Simulation summary

With LAK on r2SCAN geometries, we obtain for an O atom (bonded to 3 Ga; 2.65 Å from the defect) at interstitial H (charge -1; as H on metal; nearest metals Ga at 1.6 Å, Ga at 2.0 Å, Ga at 2.5 Å, Ga at 3.1 Å and Zn at 3.4 Å) in a-Ga-Zn-O (cation ratio Ga:Zn = 2:1) (remark: such values missed their lab check; a learned potential made the glass; usually not the lowest form at this charge) a ¹⁷O quadrupolar coupling constant C_Q of 5.47 MHz. With r2SCAN, we obtain for an H atom (of a hydroxyl; nearest O at 0.984 and 1.71 Å; its O has Zn at 2.07 Å (which has 5 O), In at 2.25 Å (4 O), In at 2.27 Å (6 O)) at an O vacancy holding two H (charge +2; as one H on metal and a hydroxyl; the missing O was bonded to 2 In and 2 Zn; nearest metals In at 1.9 Å, Zn at 2.1 Å, Zn at 2.2 Å, Ga at 3.1 Å and In at 3.2 Å) in amorphous indium gallium zinc oxide with an atomic ratio of In:Ga:Zn = 1:1:4 (remark: such values missed their lab check, which had only other elements; a learned potential made the glass) a ²H quadrupole coupling C_Q (eQV_zz/h) of 0.229 MHz and a quadrupolar asymmetry parameter ηQ of 0.06. Calculations on a Cl atom (in ClH2Si; bonded to Si) of reacted SiH2Cl2 (split into ClH2Si (on As) and Cl (on Ga)) on bare In0.5Ga0.5As(110) (coverage 0.69 per nm²) with r2SCAN ΔSCF on r2SCAN+rVV10 geometries (remark: not checked against measurements; the alloy is an ordered stand-in; other products may be lower) yield a Cl 2p3/2 core-electron binding energy shift (ΔCEBE) relative to Cl bound to Si in an isolated SiH2Cl2 molecule of -1.58 eV, an initial-state component of the Cl 2p3/2 binding energy shift with respect to Cl bound to Si in gaseous SiH2Cl2 of 0.60 eV and a final-state contribution to the Cl 2p3/2 core-level shift relative to Cl bonded to Si in gas-phase SiH2Cl2 of -2.18 eV. With HSE06, we obtain for a hafnium-for-aluminum substitution neighboring a titanium-for-aluminum substitution in wurtzite AlN (charge +1, spin 1/2, about Cs symmetry, nucleus: Al with 4 N at 1.86 to 1.89 Å, 3.24 Å from the atom with the most spin, mean of 2 alike) (remark: the isotropic part lacks core polarization) an isotropic hyperfine parameter a for ²⁷Al of 4.33 MHz and a ²⁷Al dipolar hyperfine coupling b (A∥ = a_iso + 2b) of 0.72 MHz. With r2SCAN, we obtain for Al on the Co site at the CSL interface between Si-terminated CoSi2(111) and Si-terminated 3C-SiC(111) (one solute per 1.10 nm² of interface, lattice-matched at 9:13 surface cells with a 13.9° twist, mismatch strain of 1.5% and 1.5% taken up by SiC) (remark: not checked against measurements; an idealized interface, with no sites tried inside the SiC; includes a transfer of charge that parted faces wouldn't have) an E_seg^surf for solute left on SiC after separation (reference: substitutional site in bulk CoSi2, negative if bound) of -2.16 eV. With r2SCAN on r2SCAN+rVV10 geometries, we obtain for an O atom (in CH3O; bonded to C, and to Ti of the surface) of the adsorbed product of the step MeOH → OMe* + H* (MeOH dissociates at a bond to H) on clean rutile TiO2(110) (θ = 0.87 nm⁻²) (remark: the product may have lower forms) an atoms-in-molecules (AIM) charge on O in the ground state of -1.09 e, a q_Bader(O) with the core hole (hole charge included) of -0.68 e and a Bader electron gain ΔN of the adsorbate in response to core ionization (overestimates the transferred charge) of 0.42. Calculations on SiH3SiH2 on Si-precovered Ru(10-15) (5.9 Si/nm²) (supercell area of 1.35 nm²) with RPBE//rev-vdW-DF2 (remark: the same calculation in rev-vdW-DF2 missed its lab check on clean surfaces; an adsorbate has partly split) yield a formation energy relative to SiH4(g) and H2(g) of -2.56 eV. Calculations on a Cl atom (bonded to 3 Mo of the surface) of the adsorbed product of the step TaCl5 → TaCl4* + Cl* on bare Mo(110) (coverage 0.89 per nm²) with r2SCAN ΔSCF on r2SCAN+rVV10 geometries (remark: not checked against measurements; the product may have lower forms) yield a ΔEB(Cl 2p3/2) + Φ(adsorbate-free surface), relative to the average over 5 Cl bonded to Ta in gaseous TaCl5 of -2.03 eV, an initial-state part of the Cl 2p3/2 shift (relative to Cl bonded to Ta in gaseous TaCl5, a mean over 5 such atoms, after adding the adsorbate-free surface's work function) of 0.52 eV and a final-state (screening) part of the Cl 2p3/2 shift (relative to Cl bonded to Ta in gaseous TaCl5, a mean over 5 such atoms, after adding the adsorbate-free surface's work function) of -2.55 eV. With PBEsol on r2SCAN geometries, we obtain for the recoil ejection of F from the surface of H-covered Si(111) (one H on each first-layer Si) after incorporating 5.2 HF units per nm² of surface (F recoil perpendicular to and away from the surface, outermost site, 1 F–Si surface bond, cell area 1.15 nm², 0 K) (remark: the same calculation in r2SCAN missed its lab check on differences between elements' cohesive energies) an energy required to fully detach neutral F without re-optimisation of any atomic positions of 7.08 eV. With rev-vdW-DF2, we obtain for H in place of one N atom 0.8 Å below the N-terminated ε-TaN(10-11) surface (H sits at the side of the vacancy, whose formation is included) (remark: this method missed its lab check on pure metals) a substitution energy (H taken from gaseous ½ H2, N returned to gaseous NH3 minus 3/2 H2) of 1.35 eV and a ΔE_seg (this site minus the equivalent site at 4.8 Å depth) of -1.65 eV. Calculations on the reaction NH3(g) + CH3* → NH2* + CH4(g) (exchange with a surface group; the molecule's H atom bonds to the surface group's C atom, and the rest of the molecule stays on the surface) at a surface Ga atom on otherwise H-covered Al0.5Ga0.5N(0001) (H on three top atoms in four, a neighbouring Ga bears H, 1.02 nm² cell) with HSE06-D3(BJ)//r2SCAN+rVV10 (remark: its k-points omit Γ, so the gap may be too wide; one random arrangement of the alloy) yield a calculated electronic gap of the thin slab model with its surface states prior to the reaction step of 4.48 eV, a position of the slab's highest filled level on the vacuum scale prior to the reaction step of -8.05 eV, a lowest unoccupied energy level of the starting slab with respect to vacuum of -3.57 eV, a calculated thin-slab Eg including surface states after reaction and desorption of any gaseous byproduct of 4.53 eV, a position of the slab's highest filled level on the vacuum scale following the reaction and release of any volatile product of -7.69 eV and a lowest unoccupied orbital energy of the slab on the vacuum scale after the step, once any gaseous product has left of -3.16 eV. Calculations on an indium-for-gallium substitution neighboring a sulfur-for-oxygen substitution in β-Ga2O3 (charge +1, spin 1/2, on the O site with 3 Ga at a mean 1.91 Å and the Ga site with 6 O at a mean 2.00 Å, about C1 symmetry, nucleus: S with 2 Ga at 2.23 to 2.34 Å, 1 O at 2.39 Å and 1 In at 2.53 Å, part of the defect and with the most spin) with PBEsol on HSE06 geometries (remark: this charge is never the stable one; the isotropic part lacks core polarization) yield an isotropic ³³S hyperfine constant of 90.9 MHz and an anisotropic ³³S hyperfine parameter b (A∥ = a + 2b) of 42.9 MHz. Calculations on 4H-SiC (P63mc) at a substitutional Pb doping level of 7.6×10²⁰/cm³ (1.56% of C lattice sites) (periodic neutral impurity centers of 3m symmetry, hexagonal site with a first shell of 4 Si, pristine r2SCAN lattice vectors, non-SOC calculation) with LAK on r2SCAN geometries (remark: not checked against measurements; another form is close in energy, and other methods may prefer it) yield a shift with doping of the lowest-lying state of the split conduction band minimum (CBM) of -0.291 eV, an unfolded spectral weight of the lowest component of the split conduction band minimum of 23 %, a doping-induced shift of the second-lowest level of the split conduction band edge of -0.042 eV, a fraction of conduction-band-edge spectral weight in the second lowest of the split levels of 7 %, an energy shift upon doping of the third-lowest level of the split conduction band minimum of 0.041 eV and a weight of the third-lowest level split from the CBM of 65 %. With HSE06, we obtain for antisite silicon on the nitrogen sublattice neighboring a titanium-for-silicon substitution in beta-Si3N4 (P63/m) (charge +3, spin 1, on the N site with 3 Si at a mean 1.74 Å, about Cs symmetry, nucleus: Si with 4 N at 1.72 to 1.78 Å, 3.99 Å from the atom with the most spin, mean of 2 alike) (remark: the isotropic part lacks core polarization) a smallest-magnitude principal value of the ²⁹Si hyperfine tensor of -4.39 MHz, a ²⁹Si A-tensor principal component of second-largest magnitude of -4.55 MHz and a largest-magnitude principal value of the ²⁹Si hyperfine tensor of -5.91 MHz. Calculations on S absorbed interstitially just under the (100) surface of Pd (1.6 S atoms/nm², lowest-energy site within 2.15 Å below the surface) with BEEF-vdW on rescaled rev-vdW-DF2 geometries (remark: the same calculation in rev-vdW-DF2 missed its lab check on pure metals; a host atom moved far off its site) yield an absorption energy (μ_S = E(H2S) − E(H2), gas-phase references, exothermic negative) of -0.24 eV and a relative energy (on-surface sulfur taken as zero) of 1.82 eV. Calculations on an In atom (bonded to 5 O; 2.49 Å from the defect) at an O vacancy holding one H (charge +1; as H on metal; the missing O was bonded to 4 In; nearest metals In at 2.0 Å, In at 2.5 Å, In at 2.6 Å, In at 3.4 Å and In at 4.2 Å) in amorphous In-Ga-Zn oxide (In:Ga:Zn = 10:1:1) with r2SCAN (remark: such values missed their lab check, which had only other elements; a learned potential made the glass; the sign means little, as η is near 1) yield a ¹¹⁵In NQCC (C_Q) of -192 MHz and a quadrupolar asymmetry parameter ηQ of 0.94. Calculations on interstitial Cl in a-InGaZnO4 at a reduced density of 4.75 g/cm³ (site where it relaxes to chloride at q = -1, with a Cl–Zn bond of 2.42 Å and a Cl–In bond of 2.66 Å, Fermi level at the CBM, referenced to ½Cl2) with HISS (remark: a learned potential made the glass; not checked against measurements; one site in one model; includes a lasting rearrangement of the glass) yield a defect formation energy, q = -1 of -2.12 eV. Calculations on the ligand transfer O* + SiF4 → O-SiF3* + F*, which hands F to a top Hf atom (originally bonded to 6 O) on clean (-111) facet of m-HfO2 (1.31 nm² supercell) with rev-vdW-DF2//r2SCAN+rVV10 (remark: not checked against measurements; a higher saddle may lie on the way; the saddle covers only a later part of the step; the saddle covers only part of the step) yield a transition-state energy relative to the final state, ETS − EFS of 0.12 eV. With rev-vdW-DF2, we obtain for PhNH2 on bare Cu(110) (undissociated, 0.93 molecules/nm²) (remark: the same calculation in r2SCAN+rVV10 missed its lab check) a binding energy to the surface (negative if bound) of -1.29 eV. With r2SCAN, we obtain for an O atom (bonded to 1 In, 1 Ga and 1 Zn; 3.42 Å from the defect) at interstitial H (charge -1; as H on metal; nearest metals Zn at 1.8 Å, In at 1.9 Å, Ga at 2.6 Å, Ga at 3.0 Å and In at 3.0 Å) in amorphous In-Ga-Zn oxide (In:Ga:Zn = 3:2:1) (remark: not checked against measurements; a learned potential made the glass; usually not the lowest form at this charge; without the cell's charged background, about 0.2 eV higher per unit of positive charge; with the core hole its sign may differ) an O 1s binding energy shift without final-state effects, relative to the O average in the defect-free film of -0.11 eV and an O 1s BE shift (initial state only, same atom, defective minus pristine) of 0.09 eV. With harmonic transition-state theory on RPBE//rev-vdW-DF2, we obtain for the surface reaction C2H5_ads → CH3CH_ads + H_ads on single-crystal Rh(100) a log10 of the forward rate constant in s⁻¹ at 200 °C of 10.6, a log10 of the forward rate constant in s⁻¹ at 300 °C of 11.0, a log10 of the forward rate constant in s⁻¹ at 400 °C of 11.4 and a log10 of the reverse rate constant in s⁻¹ at 300 °C, per site at unit coverages of 8.0. With RPBE on r2SCAN geometries, we obtain for Pd on W's site in amorphous Ni55W45 (mean over sites) (remark: the same calculation in r2SCAN missed its lab check; a learned potential made the glass; only 1 site gave a value; sites were chosen for an easy hop of the host's atom) an activation energy of the vacancy hop relative to that of W itself (difference in barriers minus vacancy binding) of -0.71 eV. With harmonic transition-state theory on rev-vdW-DF2, we obtain for Cl transfer to the surface (SiH2Cl2* → SiH2Cl* + Cl*) on the Si-terminated Mo3Si(110) slab with a preadsorbed Br layer of 7.4 atoms nm⁻² (supercell area of 1.35 nm²) (remark: this method missed its lab check on clean surfaces' barriers) a log10 of the forward rate constant in s⁻¹ at 200 °C of -12.2, a log10 of the forward rate constant in s⁻¹ at 300 °C of -8.2, a log10 of the forward rate constant in s⁻¹ at 400 °C of -5.3, a log10 of the reverse rate constant in s⁻¹ at 300 °C, per site at unit coverages of 4.5 and a base-10 logarithm of the reaction probability per incident gas molecule at 300 °C, if not blocked by the layer of -21.8. With PBEsol, we obtain for the step running along the [010] direction on the (100) facet of cubic Co (Fm-3m) (vicinal (401), 6.9 Å terraces, step height 1 ML, no reconstruction, Co site with CN = 11 for r_cut = 2.94 Å) an outward relaxation perpendicular to the vicinal surface relative to the bulk-terminated position of 0.02 angstrom, an average change from bulk in the lengths of bonds to neighboring atoms of -0.7 %, a centre of the occupied d band (εd − EF) of -2.32 eV and a site-resolved magnetic moment of 1.66 μ_B. With r2SCAN on r2SCAN+rVV10 geometries, we obtain for an O atom (bonded to C and Si, and to Ga of the surface; one of 2 alike) of intact adsorbed Si(OEt)4 on bare GaAs(110) surface (θ = 0.74 nm⁻²) an atoms-in-molecules (AIM) charge on O in the ground state of -1.38 e, a q_Bader(O) with the core hole (hole charge included) of -0.82 e, a Bader electron gain ΔN of the adsorbate in response to core ionization (overestimates the transferred charge) of 0.18 and a range of initial-state O 1s core-level shifts among like atoms (max − min) of 0.06 eV. With ωB97X-D3(BJ), we obtain for the protolytic cleavage of a ligand from HfI4 by CH3CH(CH3)OH yielding Hf(CH3CH(CH3)O)I3 and HI in the gas phase a ΔS_rxn at 298 K and 1 bar of -0.7 J/(mol K) and a ΔZPE of reaction of -13.1 kJ mol⁻¹. Calculations on V_O near the SiO2/Si0.5Ge0.5(001) interface, Si0.5Ge0.5 strained to Si (5.7 Å into the amorphous SiO2 from interface 1, total charge 0, reaction: Si-Si + H2 → Si-H + H-Si) with HSE06 (remark: one path at one site in one model; the reactants have a lower arrangement; not checked against measurements) yield an Ea,fwd of 1.71 eV and an energy change of the reaction (products minus reactants) of -1.82 eV. Calculations on the etch reaction ZnCl2(s) + SMe2(g) → ZnCl2(SMe2)(g) of bulk ZnCl2 crystal (Pna21) with RPBE//r2SCAN+rVV10 (remark: only r2SCAN+rVV10 has a lab check's verdict) yield an energy of the overall reaction per atom removed of -0.01 eV. With harmonic transition-state theory on RPBE//rev-vdW-DF2, we obtain for the reaction HfCpNCl2* + H* → HfCpNCl* + HCl* on Hf/N-terminated HfN(100) (remark: freeing the products takes more than this barrier; only an estimate, as no saddle converged; a reactant or product has no intact minimum) a log10 of the site-normalized forward rate constant in s⁻¹ at unit coverages, 200 °C of -8.5, a log10 of the site-normalized forward rate constant in s⁻¹ at unit coverages, 300 °C of -4.9 and a log10 of the site-normalized forward rate constant in s⁻¹ at unit coverages, 400 °C of -2.3. Calculations on an In atom (neighbours O at 2.01, 2.05, 2.10, 2.20, 2.23 and 2.59 Å; nearest metal In at 3.07 Å) in a-In-Ga-O (cation ratio In:Ga = 1:2) (melt-quench model no. 3, without defects) with r2SCAN (remark: not checked against measurements; a learned potential made the glass) yield an In 1s binding energy shift without final-state effects, relative to the In average in the defect-free film of 0.01 eV. With r2SCAN, we obtain for vacancy-mediated migration of iridium in hexagonal TaSi2 (P6222) (substitutional on the Si site, paired with V_Si) (remark: this method missed its lab check) an extrinsic diffusion activation energy (fixed vacancy concentration) of 0.62 eV. With harmonic transition-state theory on RPBE//rev-vdW-DF2, we obtain for the reaction Ir(MeCp)(chd)* → Ir(chd)* + (MeCp)* on Ir(111) precovered with 5.6 CO per nm² (1.61 nm² cell, chd: 1,3-cyclohexadiene) (remark: any barrier to entering the layer is left out; DFT didn't follow the whole path) a base-10 logarithm of the reaction probability per incident gas molecule at 300 °C, if not blocked by the layer of -26.5.